{"formula": "La on the Si site near the interface of SiO₂ on Si₃N₄", "case": "mixed N/O coordination (1 N, 3 O), 1.8 Å inside a-SiO₂ from interface 2", "xc": "HSE06 hybrid DFT", "remark": "one site in one model; this method missed its lab check", "energy of the vertical 0 → -1 charge transition level measured from the valence band edge of amorphous Si₃N₄ [eV]": 1.44, "E_rel (q: 0 → -1, after the vertical transition) [eV]": 1.02, "mass-weighted structural difference between the equilibrium geometries in charge states 0 and -1 [amu^½ Å]": 2.3}